Task: estimate the DFT-PBEsol result for NaAuSn [Pnma, orthorhombic] (at the r2SCAN equilibrium geometry, lattice constants ordered b < a < c).
Answer: ballistic conductance per unit area across the (001) plane 0.305 ×10¹⁵ S/m², ballistic conductance per unit area across the (100) plane 0.239 ×10¹⁵ S/m², ballistic conductance per unit area across the (010) plane 0.359 ×10¹⁵ S/m², ballistic conductance per unit area across the (110) plane 0.326 ×10¹⁵ S/m², ballistic conductance per unit area across the (101) plane 0.287 ×10¹⁵ S/m² and ballistic conductance per unit area across the (011) plane 0.349 ×10¹⁵ S/m²